At the HSE12 level, cubic Ti₂TaCd (Fm3̄m, cubic) shows a density of states within about 0.2 eV of the Fermi energy of 0.864 states/eV per atom and a mean magnitude of the group velocity on the Fermi surface of 3.922 10⁵ m/s.